DFT results

amorphous SiO2 with 4.1 OH groups per square nanometer, reaction O-H* + O-W(NtBu)2(NMe2)* → (O)2W(NtBu)2* + HNMe2 (later ligand exchange; following O-H* + W(NtBu)2(NMe2)2 → O-W(NtBu)2(NMe2)* + HNMe2; the grafted W is bonded to one O of the surface), 1.45 nm² surface cell by HSE06-D3(BJ)//r2SCAN+rVV10 (remark: r2SCAN+rVV10 missed its lab check on barriers; may be largely strain; one patch of a glass that a learned potential made) -> activation energy 0.70 eV, backward barrier from the adsorbed products 0.66 eV, overall reaction barrier, maximum energy rise from any state to a subsequent state, including product desorption 0.75 eV